First-principles data

formula; system; functional; remark; isotropic ⁶⁷Zn hyperfine coupling a [MHz]; axial ⁶⁷Zn hyperfine coupling b (A∥ = a + 2b) [MHz]
wurtzite zinc oxide; V_Zn-Ag_Zn pair, charge -2, spin 1/2, about Cs symmetry, nucleus: Zn with 4 O at 1.89 to 2.00 Å, 2.96 Å from the atom with the most spin, mean of 2 alike; HSE06; the isotropic part lacks core polarization; -3.51; 0.41